PET-OMat-S (machine-learned potential) run on C7Ge4Si (space group P3m1) finished: lowest zone-center optical phonon frequency (negative if imaginary) = 53.97 cm^-1
PET-OMAD-S (machine-learned potential) run on Ca3AsBrCl2 (space group P4/mmm, tetragonal) finished: lowest zone-center optical phonon frequency (negative if imaginary) = 28.46 cm^-1
HSE06+D3 run on 1T-platinum disulphide finished: lowest zone-center optical phonon frequency (negative if imaginary) = 327.9 cm^-1
DFT (r2SCAN) run on Sr4As2ClBr (space group P2/m), +2% biaxial strain in the (100) plane, other dimensions held finished: lowest zone-center optical phonon frequency (negative if imaginary) = 46.11 cm^-1, mean electronic dielectric constant ε∞ = 4.949, direction-averaged n(0) = 2.225
PET-OMat-S (machine-learned potential) run on MgLuZn (space group P-62m) finished: lowest zone-center optical phonon frequency (negative if imaginary) = 68.52 cm^-1
DFT (r2SCAN) run on K4CdP2 (space group R-3m) finished: lowest zone-center optical phonon frequency (negative if imaginary) = 51.38 cm^-1, lattice thermal conductivity (κxx + κyy + κzz)/3 at 300 K = 1.343 W/(m·K), lattice thermal conductivity perpendicular to the c axis at 300 K = 1.371 W/(m·K), κL,c(300 K) = 1.289 W/(m·K), average lattice thermal conductivity of the isotopically pure crystal at 300 K = 1.349 W/(m·K)
PET-OMat-S (machine-learned potential) run on K2PbSnAs2 (space group P3m1) finished: lowest zone-center optical phonon frequency (negative if imaginary) = 28.55 cm^-1
DFT (PBEsol) run on LaPdSn (space group P63/mmc) finished: lowest zone-center optical phonon frequency (negative if imaginary) = 26.45 cm^-1
DFT (r2SCAN) run on Nb3TiMo4 (space group P4/mmm, tetragonal) finished: lowest zone-center optical phonon frequency (negative if imaginary) = 52.42 cm^-1
DFT (r2SCAN) run on Pb2O3 (space group P21/c), +3% uniaxial strain along [100], other dimensions held finished: lowest zone-center optical phonon frequency (negative if imaginary) = 36.61 cm^-1, mean electronic dielectric constant ε∞ = 6.479, direction-averaged n(0) = 2.545
MACE-MPA-0 (machine-learned potential) run on RbScHgBr6 (space group P312, trigonal) finished: lowest zone-center optical phonon frequency (negative if imaginary) = 18.72 cm^-1
DFT (LDA) run on thallium bismuth diselenide (space group R3m, rhombohedral) finished: lowest zone-center optical phonon frequency (negative if imaginary) = 46.44 cm^-1
hybrid DFT (HSE06) run on AgZrRuRh (space group F-43m, cubic) finished: lowest zone-center optical phonon frequency (negative if imaginary) = 131.8 cm^-1
DFT (PBEsol) run on InB3As4 (space group P-4m2, tetragonal) finished: lowest zone-center optical phonon frequency (negative if imaginary) = 45.75 cm^-1
PET-OMat-S (machine-learned potential) run on TaIrSn (space group F-43m) finished: lowest zone-center optical phonon frequency (negative if imaginary) = 155.3 cm^-1, lattice thermal conductivity (κxx + κyy + κzz)/3 at 300 K = 14.92 W/(m·K), average lattice thermal conductivity of the isotopically pure crystal at 300 K = 15.13 W/(m·K)
hybrid DFT (HSE06) run on ordered SrAs0.25P2.75 (space group P1, triclinic) finished: lowest zone-center optical phonon frequency (negative if imaginary) = 30.07 cm^-1